{"compound": "InP: the InP(110) surface with 1 Cl, 1 S and 2 H added, structure 77328b", "method": "r2SCAN meta-GGA", "E − E_initial [eV]": -1.20}
{"compound": "GaN: GaN with 2 C added and 1 N removed, structure f064a1", "method": "PBEsol", "E − E_initial [eV]": -0.49}